compound & space group & method & remark & result \\
\hline
GaBAl$_{10}$N$_{12}$ & P1 & rVV10 & doubtful: it includes the strain energy of another functional's geometry & energy of mixing from GaAl5N6 and BAl5N6 in the Cm structure 16.09 meV/atom \\
AlGa$_{5}$As$_{2}$Sb$_{4}$ & C222 & PET-OMat-S (machine-learned potential) & - & bulk modulus 48 GPa \\